Computed values

Formula  Case  Theory  Shortest distance from the molecule's N to the sheet's O [Å]  Longest N-H bond length in the molecule [Å]  Largest displacement of an atom of the sheet [Å]  Net spin moment [μB]
single NH3 molecule on freestanding monolayer h-BN with a pore formed by removing one N atom and its three neighbors and replacing the 6 edge atoms with O  in its physisorption well  r2SCAN+rVV10  3.07  1.018  0.17  0.00